Simulation summary

| Crystal | Symmetry | System | Method | Result |
|---|---|---|---|---|
| Zr3TiP2S4 | Pm | - | vdW-DF2 | formation energy -1.5 eV per atom |
| Cs3ClBr2 | P-3m1 | - | DFT-LDA | C33 24.28 GPa; C44 15.52 GPa; Poisson's ratio from the Hill-averaged bulk and shear moduli 0.326; polycrystalline longitudinal sound velocity 2.749 km/s; transverse wave speed c_T in a polycrystalline solid 1.396 km/s; Debye temperature from elastic constants 134.9 K |
| ordered Cs0.75Rb0.25Br | Cmmm, #65 | +3% [001] uniaxial strain, lateral dimensions fixed | GGA-PBEsol | static dielectric constant κ 6 |
| SrPbCl4 | P4/mmm | - | GGA-PBEsol | C13 24.05 GPa; C33 74.12 GPa; C44 8.94 GPa; Poisson's ratio from the Hill-averaged bulk and shear moduli 0.347; polycrystalline longitudinal sound velocity 3.665 km/s; transverse wave speed c_T in a polycrystalline solid 1.773 km/s |